First-principles data

crystal; symmetry; method; crystallographic density Dx [g/cm³]; energy above the convex hull of competing phases [meV/atom]; cohesive energy (E_coh) [eV/atom]; total DOS at the Fermi energy [per eV per atom]
NiSb3; Im-3; r2SCAN meta-GGA; 7.26; 16; 3.18; 0.62